First-principles data

When substitutional N on the O site in triclinic Sr<sub>2</sub>BiV<sub>3</sub>O<sub>11</sub> (P-1) (Wyckoff 2i, x = 0.47, y = 0.66, z = 0.41, growth conditions giving the defect its lowest formation energy) is calculated with r2SCAN with HSE06 band edges, the energy of defect formation with the Fermi level at the gap centre is 2.76 eV. We ran DFT (r2SCAN) on tetragonal Ba<sub>3</sub>Sc<sub>2</sub>Cr<sub>2</sub>As<sub>2</sub>O<sub>5</sub>(001) surface (I4/mmm) (top layer Ba, then 2 O) and found that its E<sub>vac</sub> − E<sub>F</sub> is 2.57 eV. When the (001) surface of DyPdGa2 (Cmcm) (ending in Ga over DyPd) is calculated with DFT (r2SCAN), the E<sub>vac</sub> − E<sub>F</sub> is 4.03 eV. When a pair made of substitutional P on the Si site and substitutional N on the O site in tetragonal HfSiO<sub>4</sub> (I4<sub>1</sub>/amd) is calculated with DFT (r2SCAN) (remark: N_O–P_Si(+6) may not be converged; N_O–P_Si(+5) may not be converged; the host may rearrange around N_O–P_Si(+6)), the (6+/5+) CTL above the VBM is -0.58 eV. We ran CCSD(T) embedded in RPA+ on Br diffusing interstitially in In<sub>2</sub>O<sub>3</sub> (bixbyite, 1+ charge state) (remark: this method missed its lab check) and found that its barrier to long-range migration in 3D is 1.17 eV. When C40 TaSi<sub>2</sub>(10-10) surface (P6<sub>4</sub>22) (top layer half a layer of Si, then Ta) is calculated with DFT (r2SCAN), the E<sub>vac</sub> − E<sub>F</sub> is 4.34 eV. When TaSi2 (P6222) is measured, the work function is 4.71 eV (298 K). We ran r2SCAN+rVV10 with HSE06 band edges on substitutional Fe on the Zn site in monoclinic HgZn<sub>2</sub>Te<sub>3</sub> (Cc) (4a (0.0, 0.42, 0.0), allowed μ<sub>i</sub> giving the lowest defect ΔH<sub>f</sub>) (remark: further charges may be stable) and found that its formation energy E<sub>f</sub> of the defect with charge +1 for a Fermi level at the top of the valence band is 0.09 eV, its formation energy E<sub>f</sub> of the defect with charge 0 for a Fermi level at the top of the valence band is 0.40 eV and its formation energy E<sub>f</sub> of the defect with charge -1 for a Fermi level at the top of the valence band is 1.66 eV. When substitutional Ni on the Cd site in CdTe is calculated with hybrid DFT (HSE06), the (0/1-) CTL above the VBM is 1.11 eV and the (0/1-) CTL below the CBM is 0.46 eV. When CdTe (F-43m) is measured, the defect level below the conduction band is 0.92 eV (for Ni, deep acceptor, Cd site). When substitutional F on the S site in cubic Mg<sub>3</sub>HgS<sub>4</sub> (P-43m) is calculated with r2SCAN with HSE06 band edges, the E<sub>ZPL</sub> (hole capture, initial charge -1) is 1.95 eV, the reorganisation energy λ for hole capture by a centre of charge -1 is 0.95 eV, the mean energy of the phonons coupled to hole capture by a centre of charge -1 is 21 meV, the classical activation barrier to radiationless hole capture at a centre of charge -1 is 0.27 eV, the PL peak position for radiative hole capture by the -1 charge state is 1.00 eV and the emission FWHM at 300 K for hole capture in charge state -1 is 0.54 eV. When a random solid solution of CuAl<sub>0.875</sub>In<sub>0.125</sub>S<sub>2</sub> (I-42d) is calculated with DFT (r2SCAN), the average Al–S nearest-neighbor distance is 2.27 angstrom and the average In–S nearest-neighbor distance is 2.46 angstrom. When a dilute Sb solute in NiCu3 (Pm-3m) is calculated with DFT (r2SCAN) (remark: it replaces Cu; with a chemical potential of 0.0 eV for the replaced atom), the solution energy referenced to the solute's elemental chemical potential is -0.29 eV. We ran hybrid DFT (HSE06) on monoclinic MgZn<sub>3</sub>O<sub>4</sub>(10-1) surface (Cm) (top layer MgZnO<sub>2</sub>, then Zn<sub>2</sub>O<sub>2</sub>, from the bulk band edges) and found that its CBM depth below vacuum is 3.46 eV.